Computed values

In0.5Ga0.5As(110) (clean surface), Br atom (bonded to In of the surface) of reacted HBr (split into Br (on In) and H (on As)), adsorbed at a surface density of 0.69 × 10¹⁴ per cm² | r²SCAN+rVV10 (remark: the alloy is an ordered stand-in; other products may be lower) | r(Br_ads–In_surf) 2.56 Å | z − z(top heavy atom of the adsorbate-free surface) 1.5 Å